Computed values

Ni11Ge2Te4 (space group P4mm) by rVV10 → a 3.759 Å, unit-cell edge length c 19.20 Å, crystal density 7.963 g/cm3, avg. NN distance r_NN 2.530 Å, shortest Te–neighbor distance in the first coordination shell 2.526 Å, maximum distance from Te to its first-shell neighbors 2.661 Å
CoPdB (space group Ima2), on the lattice of CoNiB by PBEsol → avg. NN distance r_NN 2.056 Å, ⟨d_NN⟩ (Pd site, 15-fold coordination) 2.437 Å